DFT results

1. InBiS2 (C2/m), at 8 GPa: HSE06 density of states within about 0.4 eV of the Fermi level 0.115 states/eV per atom
2. Fe6CoNi2Si3 (Imm2): PBEsol density of states within about 0.4 eV of the Fermi level 0.755 states/eV per atom, spin polarisation near the Fermi level -30.95 %, shear modulus (Hill average) 81.17 GPa, Young's modulus (Hill average) 217.2 GPa, highest zone-centre vibration of the computed cell 348.6 cm⁻¹, largest spin moment on one atom 2.579 μB
3. Mg6IrRh2Cu3 (C2/m), at 3 gigapascals: r²SCAN density of states within about 0.4 eV of the Fermi level 0.312 states/eV per atom
4. TaVIr6Al4 (I4/mmm), -1.2% axial strain in the [001] direction: rMS-RPBEl density of states within about 0.4 eV of the Fermi level 0.370 states/eV per atom, energy relative to the unstrained cell 1.305 meV/atom, uniaxial stress, positive in tension -3.139 GPa
5. La3Zn2Al (P4/mmm): PBEsol density of states within about 0.4 eV of the Fermi level 0.874 states/eV per atom, highest zone-centre vibration of the computed cell 223.9 cm⁻¹
6. Zr6ScGa2P3 (C2/m): HSE06 density of states within about 0.4 eV of the Fermi level 0.627 states/eV per atom, shear modulus (Hill average) 28.94 GPa, Young's modulus (Hill average) 79.04 GPa, Poisson's ratio (Hill average) 0.365, longitudinal speed of sound in a polycrystal 4.924 km/s, transverse speed of sound in a polycrystal 2.267 km/s
7. Zn3Pt6CoNi2 (C2/m), on the lattice of Mg3Pt6CoNi2: AM05 density of states within about 0.4 eV of the Fermi level 0.893 states/eV per atom, spin polarisation near the Fermi level -36.99 %, largest spin moment on one atom 1.879 μB
8. NbTi5C3N3 (P4mm): r²SCAN+SOC density of states within about 0.4 eV of the Fermi level 0.322 states/eV per atom